DFT results

When rhombohedral CdGa₄P₄S (R3m) is calculated with G0W0 from r2SCAN, the calculated band gap by G0W0 is 2.49 eV.